r2SCAN+U gives CrV₅(PO₄)₆ (P1) an energy above the ground-state hull of 51 meV per atom and a mass per unit volume of 3.42 g/cm^3. r2SCAN+rVV10 predicts that Sr₅Ca₂Bi₅ (C2/m) has a Bi 6s PDOS per atom integrated over occupied states of 1.8, a band center ε_6s − EF of occupied Bi states of -9.81 eV, a Bi 6p PDOS per atom integrated over occupied states of 4.8 and a band center ε_6p − EF of occupied Bi states of -1.17 eV. r2SCAN+rVV10 gives Fe(C₄H₄N₈)(SCN)₂·2H₂O (P1̄) a hole mass 11° off [111̄] of 2.4 m0, a hole mass 5° off [111] of 13 m0 and a hole mass 14° off [11̄0] of 42 m0. r2SCAN shifted to the HSE06 gap predicts that CsNaReH₉ (Pnma) has an index of refraction for a-polarized light (589 nm) of 1.80, a b-axis refractive index at 589 nm of 1.79 and a refractive index n in the crystallographic c direction at λ = 589 nm of 1.79.